First-principles data

Formula & Symmetry & Method & Volume by a learned potential, on a structure that it relaxed and DFT didn't [Å³ per atom] & Formation energy by a learned potential, on a structure that it relaxed and DFT didn't [eV per atom] & Energy above rivals by a learned potential, on a structure that it relaxed and DFT didn't [meV per atom] \\
\hline
PbBiZn3FeS7 & Pm & a learned potential, on a structure that the potential relaxed and DFT didn't & 21.71 & -0.631 & 100 \\
Tl$_{3}$SbS$_{3}$ & R3m, rhombohedral & a learned potential, on a structure that the potential relaxed and DFT didn't & 27.00 & -0.300 & 56 \\